Calculated properties

Task: estimate the SevenNet-0 (machine-learned potential) result for Pb2SnS3 in P-3m1.
Answer: stiffness matrix element C44 33.75 GPa, VRH Poisson's ratio 0.314, aggregate compressional wave velocity VP 3.455 km s⁻¹, transverse sound velocity vt of the polycrystalline aggregate 1.800 km s⁻¹ and Debye temperature derived from elastic moduli 201.4 K